Crystal & Space group & Theory & Remark & Highest zone-center phonon [cm⁻¹] \\
\hline
tetragonal Hf$_{2}$Ge & I4/mcm, No. 140 & DFT-r2SCAN & without LO-TO splitting & 249 \\
NaCl-type HoBi & - & r2SCAN+rVV10 & without LO-TO splitting & 119 \\
monoclinic GeNTe & C2/m, No. 12 & r2SCAN+rVV10 & has imaginary modes; without LO-TO splitting & 2374 \\
La2Ag2O2SeS & P4mm & DFT-r2SCAN & without LO-TO splitting & 449 \\
orthorhombic TlSrVO$_{4}$ & P2$_{1}$2$_{1}$2$_{1}$, No. 19 & DFT-r2SCAN & without LO-TO splitting & 866 \\
monoclinic Bi$_{6}$TiO$_{8}$(PO$_{4}$)$_{2}$ & C2, No. 5 & DFT-r2SCAN & without LO-TO splitting & 1104 \\
cubic BaB$_{6}$ & Pm$\bar{3}$m, No. 221 & DFT-r2SCAN & without LO-TO splitting & 1118 \\
BaGe2S5 & Fd-3m & r2SCAN+rVV10 & has imaginary modes; without LO-TO splitting & 467 \\
rhombohedral Gd$_{6}$MoO$_{12}$ & R$\bar{3}$, No. 148 & DFT-r2SCAN & without LO-TO splitting & 747 \\
orthorhombic RuAsP & Pmn2$_{1}$, No. 31 & DFT-r2SCAN & without LO-TO splitting & 449 \\
orthorhombic Ba$_{2}$BiSb$_{2}$ & Immm, No. 71 & r2SCAN+rVV10 & has imaginary modes; without LO-TO splitting & 127 \\
triclinic FeMo$_{2}$O$_{8}$(O$_{2}$) & P$\bar{1}$, No. 2 & r2SCAN+rVV10 & without LO-TO splitting & 1598 \\
double perovskite Ca$_{2}$FeTaO$_{6}$ & - & r2SCAN+U & without LO-TO splitting & 813 \\
La3As5O12 & I-43m & DFT-r2SCAN & has imaginary modes; without LO-TO splitting & 769 \\
Y5Si4 & P21/c & DFT-r2SCAN & without LO-TO splitting & 368 \\
Ag3Sb4F24 & I-43d & DFT-r2SCAN & has imaginary modes; without LO-TO splitting & 654 \\
rhombohedral MnSc$_{2}$SnO$_{6}$ & R3, No. 146 & r2SCAN+U & without LO-TO splitting & 644 \\
double perovskite Mn$_{2}$CrSbO$_{6}$ & - & r2SCAN+U & without LO-TO splitting & 725 \\
cubic LiSr$_{4}$B$_{3}$N$_{6}$ & Im$\bar{3}$m, No. 229 & DFT-r2SCAN & has imaginary modes; without LO-TO splitting & 1699 \\
rhombohedral ZnSnSbAs & R3m, No. 160 & r2SCAN+rVV10 & without LO-TO splitting & 234 \\
tetragonal RhSnSbO$_{6}$ & P4$_{2}$nm, No. 102 & DFT-r2SCAN & without LO-TO splitting & 768 \\
orthorhombic AgPSe & Pnma, No. 62 & DFT-r2SCAN & has imaginary modes; without LO-TO splitting & 428 \\
InGa2MoO6 & C2/c & r2SCAN+U & without LO-TO splitting & 727 \\
AgIn5S8 & F-43m & DFT-r2SCAN & without LO-TO splitting & 366 \\
trigonal BaGeMoO$_{6}$ & P312, No. 149 & DFT-r2SCAN & has imaginary modes; without LO-TO splitting & 776 \\
Ga2MoO6 & P42/mnm & DFT-r2SCAN & without LO-TO splitting & 842 \\
cubic CaCu$_{3}$Fe$_{2}$Sb$_{2}$O$_{12}$ & Pn$\bar{3}$, No. 201 & r2SCAN+U & without LO-TO splitting & 705 \\
monoclinic Na$_{2}$Mn(SO$_{4}$)$_{2}$ & C2/c, No. 15 & r2SCAN+U & without LO-TO splitting & 1167 \\
tetragonal ZrFe$_{4}$P$_{2}$ & P4$_{2}$/mnm, No. 136 & DFT-r2SCAN & without LO-TO splitting & 412 \\
FeV(PO4)2F2 & P-1 & r2SCAN+U & without LO-TO splitting & 1121 \\
HgMoO4 & C2/c & DFT-r2SCAN & without LO-TO splitting & 932 \\
YCrWO6 & Pna21 & r2SCAN+U & without LO-TO splitting & 886 \\